Computed values

Task: estimate the ωB97M-V/SMD//B3LYP-D4 with 12 explicit outer waters result for aqueous [Ni(C4H4O6)(H2O)5] (octahedral, triplet, ligand bound by 1 carboxyl O, protonated at alcohol O ×2; ligand, in any protonation state: L-tartrate).
Answer: total outer-water charge (IAO) 0.17 e